Calculated properties

formula, space group, case, theory, remark, result
ordered Ga₀.₅Al₀.₅P₀.₅As₀.₅, P3m1, "(0001)-plane biaxial strain: +1%, cell clamped out of plane", DFT-LDA, -, orientationally averaged effective hole mass (harmonic average) 0.199 mₑ; ΔE vs. the undeformed cell 2.616 meV atom⁻¹; half-trace of the in-plane stress tensor (compression negative) 1.989 GPa
Bi₂As₄SeTe₈, Cm, -, PBE+D3(BJ), doubtful: the gap is so narrow that the bands may be inverted, orientationally averaged effective hole mass (harmonic average) 0.104 mₑ
Mg₃H₄O₅, P3̄m1, "+2% strain along the [11̄00] axis, no transverse cell relaxation", PBEsol+D3, -, orientationally averaged effective hole mass (harmonic average) 1.284 mₑ
ZnSnS₂, Pm, -, mBJ, -, orientationally averaged effective hole mass (harmonic average) 0.553 mₑ
K₂CuSb, Cmcm, (001) in-plane biaxial strain of +1%, TASK, -, orientationally averaged effective hole mass (harmonic average) 1.964 mₑ
hafnium silicate, I4₁md, at p = 15 GPa, DFT-LDA, -, orientationally averaged effective hole mass (harmonic average) 1.614 mₑ
ZrSnS3Se, P3m1, -0.75% biaxial strain in the (0001) plane, rev-vdW-DF2, -, orientationally averaged effective hole mass (harmonic average) 0.305 mₑ
TiGeC2, P3m1, -, DFT (PBE), -, orientationally averaged effective hole mass (harmonic average) 1.304 mₑ
Ba₂InPO₆, P4/mmm, -, DFT (r2SCAN), doubtful, orientationally averaged effective hole mass (harmonic average) 0.608 mₑ
CdSn₃O₄, -, "2D sheet, ε_yy = +2%, other strain components zero, y in-plane and ⊥ shortest lattice vector", DFT-LDA, doubtful, orientationally averaged effective hole mass (harmonic average) 3.168 mₑ
Sr₂CP₂Cl₂, C2/m, (001) in-plane biaxial strain of -3%, DFT (PBE), -, orientationally averaged effective hole mass (harmonic average) 0.895 mₑ; ΔE vs. the undeformed cell 5.161 meV atom⁻¹; half-trace of the in-plane stress tensor (compression negative) -0.982 GPa
ordered CuIn₀.₅Ga₀.₅O₂, Pnnm, (100) in-plane biaxial strain of +1%, DFT (PBE), doubtful, orientationally averaged effective hole mass (harmonic average) 3.201 mₑ
ZrSiC₂, P6₃mc, -, DFT (PBEsol), -, orientationally averaged effective hole mass (harmonic average) 0.204 mₑ; isotropic shear modulus μ (Hill approximation) 42.79 GPa; modulus of elasticity (Hill average) 118.2 GPa; elastic tensor component C11 272.9 GPa; elastic tensor component C12 97.71 GPa
ordered InSe₀.₅S₀.₅, -, 2D sheet, SCAN, -, orientationally averaged effective hole mass (harmonic average) 4.517 mₑ
WMoO6, P21, -, DFT (r2SCAN), doubtful, orientationally averaged effective hole mass (harmonic average) 1.650 mₑ
Ba₃PbHf₂O₉, P4/mmm, -, DFT (r2SCAN), -, orientationally averaged effective hole mass (harmonic average) 0.633 mₑ; isotropic shear modulus μ (Hill approximation) 95.29 GPa; modulus of elasticity (Hill average) 237.2 GPa; elastic tensor component C11 303.3 GPa; elastic tensor component C12 81.42 GPa
SnSi₂O₆, C222, -, DFT (PBE), doubtful, orientationally averaged effective hole mass (harmonic average) 2.026 mₑ
HgTiO3, R-3c, "+2% uniaxial strain along [1-100], other dimensions held", DFT (PBE), -, orientationally averaged effective hole mass (harmonic average) 4.019 mₑ
MgCdZn2O4, P3m1, "+1.5% biaxial strain in the (0001) plane, other dimensions held", PBE+D3(BJ), -, orientationally averaged effective hole mass (harmonic average) 0.587 mₑ
α-Ga2O3, R-3c, -, DFT (PBEsol), -, orientationally averaged effective hole mass (harmonic average) 1.372 mₑ
ordered Sn₀.₂₅Ge₀.₇₅O₂, Immm, -, DFT (PBEsol), -, orientationally averaged effective hole mass (harmonic average) 1.314 mₑ
Hf₂SiN₄, I4̄2d, (001) in-plane biaxial strain of -2.4%, DFT (PBE), -, orientationally averaged effective hole mass (harmonic average) 1.024 mₑ; ΔE vs. the undeformed cell 15.91 meV atom⁻¹; half-trace of the in-plane stress tensor (compression negative) -8.346 GPa
ordered Zr₀.₆Ti₀.₄O₂, I4/mmm, -, r2SCAN+rVV10, -, orientationally averaged effective hole mass (harmonic average) 0.649 mₑ
MgZn₂O₃, Cm, (100) in-plane biaxial strain of +1.2%, DFT (PBEsol), -, orientationally averaged effective hole mass (harmonic average) 0.688 mₑ; ΔE vs. the undeformed cell 1.802 meV atom⁻¹; half-trace of the in-plane stress tensor (compression negative) 2.156 GPa
ScGa₂PO₇, Cm, "ε_[010] = +1.5%, uniaxial", DFT-LDA, doubtful, orientationally averaged effective hole mass (harmonic average) 3.889 mₑ
AgSbCl₄, C2/m, "(100)-plane biaxial strain: +3%, cell clamped out of plane", vdW-DF-cx, doubtful, orientationally averaged effective hole mass (harmonic average) 2.297 mₑ
rock-salt AgCl, Fm-3m, +1.5% uniaxial strain along [110], DFT (PBEsol), doubtful, orientationally averaged effective hole mass (harmonic average) 0.646 mₑ
HfZrGeO₆, P3m1, -, DFT (PBE), -, orientationally averaged effective hole mass (harmonic average) 0.991 mₑ
Y2ScGaN4, R3m, -, DFT (PBE), -, orientationally averaged effective hole mass (harmonic average) 0.594 mₑ
hexagonal boron nitride, -, "ε_[0001] = -0.75%, uniaxial", DFT-LDA, doubtful, orientationally averaged effective hole mass (harmonic average) 0.911 mₑ
CsCu2Br3, Cmcm, -, DFT (PBE), -, orientationally averaged effective hole mass (harmonic average) 2.736 mₑ
ordered Ta₀.₅Nb₀.₅N, C2, "ε_[100] = -1.2%, uniaxial", DFT (PBE), doubtful, orientationally averaged effective hole mass (harmonic average) 0.808 mₑ